DFT results

We ran GGA-PBEsol on rock-salt LaTe (Fm-3m) (remark: without LO-TO splitting) and found that its highest-frequency Γ mode without LO–TO splitting is 157 cm^-1.
We ran WC on Fe3CoMnNi (P4mm) (+3.6% shear strain between [001] and [110]) (remark: doubtful) and found that its computed band gap is 0.00 eV.
When HfO2 (P21/c) is measured, the band gap is 5.7 eV (monoclinic). We ran HSEsol on m-HfO2 and found that its computed band gap is 5.53 eV.
When SiZr (F-43m) (at 12 GPa) is calculated with WC, the average Fermi velocity is 2.639 10⁵ m/s.
When N8Si3Zr3 (P-6) is calculated with r2SCAN meta-GGA, the conduction-band effective mass is 0.48 m_e.
We ran rigid-ion Morse (force field) on CrLiO4Ti (Imma) (+2.4% biaxial strain in the (010) plane, other dimensions held) and found that its strain energy is 11.90 meV/atom and its half-trace of the in-plane stress tensor (compression negative) is 7.030 GPa.
When GeOsV6 (Pm-3) (-1.5% uniaxial strain along [110]) is calculated with revPBE, the computed band gap is 0.00 eV.
As measured, unstrained HfN (Fm-3m) has a band gap of 0 eV (a metal, no gap). When rock-salt HfN (Fm-3m) (+3% biaxial strain in the (001) plane, other dimensions held) is calculated with r2SCAN meta-GGA, the computed band gap is 0.00 eV.